Calculated properties

gaseous Ru(CO)3(thf), name: tricarbonyl(tetrahydrofuran)ruthenium
functional: G0W0@ωB97X-D3(BJ)//ωB97X-D3(BJ)
remark: not checked against measurements
binding energy of occupied level 13, counted from the highest, with levels of like energy grouped: 15.1 eV
binding energy of occupied level 14, counted from the highest, with levels of like energy grouped: 15.4 eV
binding energy of occupied level 15, counted from the highest, with levels of like energy grouped: 15.8 eV
binding energy of occupied level 16, counted from the highest, with levels of like energy grouped: 16.1 eV
binding energy of occupied level 17, counted from the highest, with levels of like energy grouped: 17.9 eV
binding energy of occupied level 18, counted from the highest, with levels of like energy grouped: 18.0 eV

gaseous MoCpBr, name: bromo(cyclopentadienyl)molybdenum
functional: G0W0@ωB97X-D3(BJ)//ωB97X-D3(BJ)
remark: not checked against measurements
binding energy of occupied level 13, counted from the highest, with levels of like energy grouped: 18.2 eV
binding energy of occupied level 14, counted from the highest, with levels of like energy grouped: 18.6 eV
binding energy of occupied level 15, counted from the highest, with levels of like energy grouped: 22.9 eV
binding energy of occupied level 16, counted from the highest, with levels of like energy grouped: 23.2 eV
binding energy of occupied level 17, counted from the highest, with levels of like energy grouped: 27.5 eV

gaseous Si(OSiH3), name: (siloxo)silicon
functional: G0W0@ωB97X-D3(BJ)//ωB97X-D3(BJ)
remark: not checked against measurements
binding energy of occupied level 13, counted from the highest, with levels of like energy grouped: 31.2 eV

gaseous Ir(CO)(NH3), name: ammine(carbonyl)iridium
functional: G0W0@ωB97X-D3(BJ)//ωB97X-D3(BJ)
remark: not checked against measurements
binding energy of occupied level 13, counted from the highest, with levels of like energy grouped: 33.2 eV

gaseous MoCl4(thf)2, name: tetrachlorobis(tetrahydrofuran)molybdenum
functional: G0W0@ωB97X-D3(BJ)//ωB97X-D3(BJ)
remark: not checked against measurements
binding energy of occupied level 13, counted from the highest, with levels of like energy grouped: 11.8 eV
binding energy of occupied level 14, counted from the highest, with levels of like energy grouped: 11.9 eV
binding energy of occupied level 15, counted from the highest, with levels of like energy grouped: 12.0 eV
binding energy of occupied level 16, counted from the highest, with levels of like energy grouped: 12.5 eV
binding energy of occupied level 17, counted from the highest, with levels of like energy grouped: 12.7 eV
binding energy of occupied level 18, counted from the highest, with levels of like energy grouped: 12.7 eV

gaseous AsMe2(NEt2), name: (diethylamino)dimethylarsine
functional: G0W0@ωB97X-D3(BJ)//ωB97X-D3(BJ)
binding energy of occupied level 13, counted from the highest, with levels of like energy grouped: 17.7 eV
binding energy of occupied level 14, counted from the highest, with levels of like energy grouped: 19.2 eV

gaseous Hf(MeCp), name: (methylcyclopentadienyl)hafnium
functional: G0W0@ωB97X-D3(BJ)//ωB97X-D3(BJ)
remark: not checked against measurements
binding energy of occupied level 13, counted from the highest, with levels of like energy grouped: 17.9 eV
binding energy of occupied level 14, counted from the highest, with levels of like energy grouped: 18.3 eV
binding energy of occupied level 15, counted from the highest, with levels of like energy grouped: 21.6 eV
binding energy of occupied level 16, counted from the highest, with levels of like energy grouped: 22.7 eV
binding energy of occupied level 17, counted from the highest, with levels of like energy grouped: 24.1 eV
binding energy of occupied level 18, counted from the highest, with levels of like energy grouped: 27.2 eV

gaseous MoO2Cl2(SMe2), name: dichloro(dimethyl sulfide)dioxomolybdenum
functional: G0W0@ωB97X-D3(BJ)//ωB97X-D3(BJ)
remark: not checked against measurements
binding energy of occupied level 13, counted from the highest, with levels of like energy grouped: 15.0 eV
binding energy of occupied level 14, counted from the highest, with levels of like energy grouped: 15.2 eV
binding energy of occupied level 15, counted from the highest, with levels of like energy grouped: 15.8 eV
binding energy of occupied level 16, counted from the highest, with levels of like energy grouped: 16.5 eV
binding energy of occupied level 17, counted from the highest, with levels of like energy grouped: 20.9 eV
binding energy of occupied level 18, counted from the highest, with levels of like energy grouped: 23.9 eV

gaseous PCl2(NCO), name: dichloro(isocyanato)phosphine
functional: G0W0@ωB97X-D3(BJ)//ωB97X-D3(BJ)
remark: not checked against measurements
binding energy of occupied level 13, counted from the highest, with levels of like energy grouped: 21.9 eV
binding energy of occupied level 14, counted from the highest, with levels of like energy grouped: 25.6 eV
binding energy of occupied level 15, counted from the highest, with levels of like energy grouped: 27.0 eV
binding energy of occupied level 16, counted from the highest, with levels of like energy grouped: 30.2 eV
binding energy of occupied level 17, counted from the highest, with levels of like energy grouped: 34.9 eV

gaseous ZrCl3(dmp), name: trichloro(3-dimethylaminopropyl)zirconium
functional: G0W0@ωB97X-D3(BJ)//ωB97X-D3(BJ)
remark: not checked against measurements
binding energy of occupied level 13, counted from the highest, with levels of like energy grouped: 15.0 eV
binding energy of occupied level 14, counted from the highest, with levels of like energy grouped: 15.8 eV
binding energy of occupied level 15, counted from the highest, with levels of like energy grouped: 16.4 eV
binding energy of occupied level 16, counted from the highest, with levels of like energy grouped: 17.4 eV
binding energy of occupied level 17, counted from the highest, with levels of like energy grouped: 19.4 eV
binding energy of occupied level 18, counted from the highest, with levels of like energy grouped: 20.9 eV

gaseous Mo(NtBu)2, name: bis(tert-butylimido)molybdenum
functional: G0W0@ωB97X-D3(BJ)//ωB97X-D3(BJ)
remark: not checked against measurements; a ground state's spin is unsure
binding energy of occupied level 13, counted from the highest, with levels of like energy grouped: 13.7 eV
binding energy of occupied level 14, counted from the highest, with levels of like energy grouped: 14.9 eV
binding energy of occupied level 15, counted from the highest, with levels of like energy grouped: 15.1 eV
binding energy of occupied level 16, counted from the highest, with levels of like energy grouped: 15.3 eV
binding energy of occupied level 17, counted from the highest, with levels of like energy grouped: 17.4 eV
binding energy of occupied level 18, counted from the highest, with levels of like energy grouped: 22.1 eV

gaseous HfF(NMe2)2, name: bis(dimethylamido)fluorohafnium
functional: G0W0@ωB97X-D3(BJ)//ωB97X-D3(BJ)
remark: not checked against measurements
binding energy of occupied level 13, counted from the highest, with levels of like energy grouped: 15.3 eV
binding energy of occupied level 14, counted from the highest, with levels of like energy grouped: 15.5 eV
binding energy of occupied level 15, counted from the highest, with levels of like energy grouped: 15.6 eV
binding energy of occupied level 16, counted from the highest, with levels of like energy grouped: 16.2 eV
binding energy of occupied level 17, counted from the highest, with levels of like energy grouped: 20.1 eV
binding energy of occupied level 18, counted from the highest, with levels of like energy grouped: 23.0 eV

gaseous TaCl(NMe2), name: chloro(dimethylamido)tantalum
functional: G0W0@ωB97X-D3(BJ)//ωB97X-D3(BJ)
remark: not checked against measurements; a ground state's spin is unsure; spin-contaminated
binding energy of occupied level 13, counted from the highest, with levels of like energy grouped: 20.7 eV
binding energy of occupied level 14, counted from the highest, with levels of like energy grouped: 23.7 eV
binding energy of occupied level 15, counted from the highest, with levels of like energy grouped: 24.2 eV
binding energy of occupied level 16, counted from the highest, with levels of like energy grouped: 28.1 eV

gaseous RhF2(NH2), name: amidodifluororhodium
functional: G0W0@ωB97X-D3(BJ)//ωB97X-D3(BJ)
remark: not checked against measurements; a ground state's spin is unsure
binding energy of occupied level 13, counted from the highest, with levels of like energy grouped: 14.7 eV
binding energy of occupied level 14, counted from the highest, with levels of like energy grouped: 15.0 eV
binding energy of occupied level 15, counted from the highest, with levels of like energy grouped: 15.6 eV
binding energy of occupied level 16, counted from the highest, with levels of like energy grouped: 16.0 eV
binding energy of occupied level 17, counted from the highest, with levels of like energy grouped: 16.3 eV
binding energy of occupied level 18, counted from the highest, with levels of like energy grouped: 18.6 eV

gaseous Cr(CO)4(NCMe), name: (acetonitrile)tetracarbonylchromium
functional: G0W0@ωB97X-D3(BJ)//ωB97X-D3(BJ)
remark: not checked against measurements
binding energy of occupied level 13, counted from the highest, with levels of like energy grouped: 17.6 eV
binding energy of occupied level 14, counted from the highest, with levels of like energy grouped: 18.1 eV
binding energy of occupied level 15, counted from the highest, with levels of like energy grouped: 18.4 eV
binding energy of occupied level 16, counted from the highest, with levels of like energy grouped: 18.6 eV
binding energy of occupied level 17, counted from the highest, with levels of like energy grouped: 25.9 eV
binding energy of occupied level 18, counted from the highest, with levels of like energy grouped: 30.0 eV

gaseous Zr(NMe2)3(SMe), name: tris(dimethylamido)(methanethiolato)zirconium
functional: G0W0@ωB97X-D3(BJ)//ωB97X-D3(BJ)
remark: not checked against measurements
binding energy of occupied level 13, counted from the highest, with levels of like energy grouped: 15.4 eV
binding energy of occupied level 14, counted from the highest, with levels of like energy grouped: 15.9 eV
binding energy of occupied level 15, counted from the highest, with levels of like energy grouped: 19.0 eV
binding energy of occupied level 16, counted from the highest, with levels of like energy grouped: 19.7 eV
binding energy of occupied level 17, counted from the highest, with levels of like energy grouped: 22.8 eV
binding energy of occupied level 18, counted from the highest, with levels of like energy grouped: 23.2 eV